Simulation summary

formula; symmetry; theory; result
Ti2RhPt9; P4/mmm; r2SCAN; "Ti 3d contribution to N(E_F) in states per eV per Ti atom 0.48; Rh 4d contribution to N(E_F) in states per eV per Rh atom 2.23; Pt 5d contribution to N(E_F) in states per eV per Pt atom 0.77"
CoNiGa2; Cmcm; r2SCAN; "Co 3d contribution to N(E_F) in states per eV per Co atom 0.33; Ni 3d contribution to N(E_F) in states per eV per Ni atom 0.22; Ga 4s contribution to N(E_F) in states per eV per Ga atom 0.026; Ga 4p contribution to N(E_F) in states per eV per Ga atom 0.14"
BaYAu2; P4/mmm; r2SCAN; "Ba 5d contribution to N(E_F) in states per eV per Ba atom 1.15; Y 4d contribution to N(E_F) in states per eV per Y atom 1.08; Au 5d contribution to N(E_F) in states per eV per Au atom 0.079"
Sr5In4Sn; P4/mmm; r2SCAN; "Sr 4d contribution to N(E_F) in states per eV per Sr atom 0.34; In 5s contribution to N(E_F) in states per eV per In atom 0.049; In 5p contribution to N(E_F) in states per eV per In atom 0.56; Sn 5s contribution to N(E_F) in states per eV per Sn atom 0.047; Sn 5p contribution to N(E_F) in states per eV per Sn atom 0.65"
ordered ScSe0.25S0.75; Pm-3m; r2SCAN; "Sc 3d contribution to N(E_F) in states per eV per Sc atom 0.94; Se 4p contribution to N(E_F) in states per eV per Se atom 0.065; S 3p contribution to N(E_F) in states per eV per S atom 0.068"
ZrCoAs; Pnma; r2SCAN; "Zr 4d contribution to N(E_F) in states per eV per Zr atom 0.19; Co 3d contribution to N(E_F) in states per eV per Co atom 0.33; As 4s contribution to N(E_F) in states per eV per As atom 0.002; As 4p contribution to N(E_F) in states per eV per As atom 0.033"
Y2Ru2In; P4/mbm; r2SCAN; "Y 4d contribution to N(E_F) in states per eV per Y atom 0.36; Ru 4d contribution to N(E_F) in states per eV per Ru atom 0.80; In 5s contribution to N(E_F) in states per eV per In atom 0.023; In 5p contribution to N(E_F) in states per eV per In atom 0.29"
Zr2CuZn; P4/mmm; r2SCAN; "Zr 4d contribution to N(E_F) in states per eV per Zr atom 1.58; Cu 3d contribution to N(E_F) in states per eV per Cu atom 0.29; Zn 3d contribution to N(E_F) in states per eV per Zn atom 0.012"
ZrNi4Zn; F-43m; r2SCAN; "Zr 4d contribution to N(E_F) in states per eV per Zr atom 0.37; Ni 3d contribution to N(E_F) in states per eV per Ni atom 0.59; Zn 3d contribution to N(E_F) in states per eV per Zn atom 0.007"
Ta2Cr3Co; R-3m; r2SCAN; "Ta 5d contribution to N(E_F) in states per eV per Ta atom 0.57; Cr 3d contribution to N(E_F) in states per eV per Cr atom 0.70; Co 3d contribution to N(E_F) in states per eV per Co atom 0.73"
Ba3Cu2; P-3m1; r2SCAN; "Ba 5d contribution to N(E_F) in states per eV per Ba atom 0.82; Cu 3d contribution to N(E_F) in states per eV per Cu atom 0.041"
Zr2W2C3; C2/m; r2SCAN; "Zr 4d contribution to N(E_F) in states per eV per Zr atom 0.36; W 5d contribution to N(E_F) in states per eV per W atom 0.71; C 2p contribution to N(E_F) in states per eV per C atom 0.14"
EuSe2O5; P-1; r2SCAN; "Eu 5d contribution to N(E_F) in states per eV per Eu atom 0.020; Eu 4f contribution to N(E_F) in states per eV per Eu atom 5.27; Se 4p contribution to N(E_F) in states per eV per Se atom 0.026; O 2p contribution to N(E_F) in states per eV per O atom 0.032"
ordered Ba0.3Sr0.6Ca0.1; P21/m; r2SCAN; "Ba 5d contribution to N(E_F) in states per eV per Ba atom 0.41; Sr 4d contribution to N(E_F) in states per eV per Sr atom 0.38; Ca 3d contribution to N(E_F) in states per eV per Ca atom 0.29"
Ca4RhAu2; R-3m; r2SCAN; "Ca 3d contribution to N(E_F) in states per eV per Ca atom 0.28; Rh 4d contribution to N(E_F) in states per eV per Rh atom 0.19; Au 5d contribution to N(E_F) in states per eV per Au atom 0.035"
LaCu3; Pnma; r2SCAN; "La 5d contribution to N(E_F) in states per eV per La atom 0.85; La 4f contribution to N(E_F) in states per eV per La atom 0.093; Cu 3d contribution to N(E_F) in states per eV per Cu atom 0.074"